Computed values

| Compound | Symmetry | Method | Remark | Mixing energy relative to Sc₄C₃ and Sc₄Si₃ in the I4̄3d structure [meV atom⁻¹] |
|---|---|---|---|---|
| monoclinic Sc₈Si₃C₃ | C2 | DFT-HSE06 | doubtful: the cell and its end members may not have kept one structure | 142.5 |